We ran r2SCAN meta-GGA on the (331) surface of CuFeCr4S8 [F-43m] (ending in half a plane of S over Cr, Fe, half a plane of S, 2 S, 2 Cr (out of 3 Cr) and 2 S, from the bulk band edges) and found that its ionization energy is 5.8 eV.
We ran r2SCAN+rVV10 with HSE06 band edges on a Se-on-Al antisite (Se_Al) in MgAl2Se4 [R-3m, No. 166] (remark: further charges may be stable) and found that its PL FWHM (300 K, electron capture, initial charge 0) is 0.42 eV.
When the (11-1) surface of AgSiF5 [C2/c] (ending in Ag over F, from the bulk band edges) is calculated with r2SCAN meta-GGA, the electron affinity is 3.0 eV.
When a P-on-Al antisite (P_Al) in ordered AlAs0.5P0.5 [P-4m2, No. 115] (under the most favorable growth conditions for the defect) is calculated with r2SCAN with HSE06 band edges, the E_form at the VBM (q = +2) is -0.06 eV, the E_form at the VBM (q = +1) is 0.89 eV, the E_form at the VBM (q = 0) is 2.25 eV, the E_form at the VBM (q = -1) is 4.36 eV and the E_form at the VBM (q = -2) is 6.85 eV.
We ran r2SCAN meta-GGA on CdAsP(011) surface [I212121, No. 24] (outermost layer half a layer of Cd, subsurface As, from the bulk band edges) and found that its ionization energy is 4.2 eV.
We ran r2SCAN with HSE06 band edges on Co replacing Ca (Co_Ca) in ordered Sr0.5Ca0.5O [I41/amd, No. 141] and found that its zero-phonon line (ZPL) for electron capture at q = +1 is 3.02 eV, its lattice reorganization energy λ (e⁻ capture, initial q = +1) is 1.28 eV, its mean phonon energy Eph for capture of an electron by the +1 charge state is 59 meV, its lower limit on the Huang–Rhys factor for electron capture by a center of charge +1 is 21.7, its classical CC-diagram barrier to nonradiative electron trapping by a defect of charge +1 is 0.59 eV and its PL band maximum ħω_max for radiative capture of a CBM electron in charge state +1 is 1.74 eV.
We ran r2SCAN meta-GGA on the (10-10) surface of SrMgAu2Ga2 [P-3m1] (ending in half a plane of SrMg over AuGa) and found that its electron work function is 3.2 eV.
When L12 NiPt3(110) surface [Pm-3m, No. 221] (outermost layer half a layer of NiPt, subsurface 2 Pt) is calculated with r2SCAN meta-GGA, the isotropic surface stress f (tensile positive) is 2.6 N/m.